formula	symmetry	case	functional	out-of-plane displacement of outer platinum atoms (positive away from the slab centre) [Å]	out-of-plane displacement of outer silicon atoms (positive away from the slab centre) [Å]
PtSi	P4/nmm, #129	(100)-oriented surface, terminated by half a plane of PtSi over PtSi	r2SCAN	-0.30	-0.23